Simulation summary

## Co1 Cu1 Ni2 (P4/mmm)
r²SCAN results
electronic density of states near the Fermi level (within about 0.4 eV): 0.805 states/eV per atom
spin polarization near E$_F$: -63.71 %
maximum spin magnetic moment on a single atom: 2.009 μ_B

## As2 Hf1 Ni1 Sr1 (I-4m2)
PET-OMat-S (machine-learned potential) results
V/N: 22 A^3/atom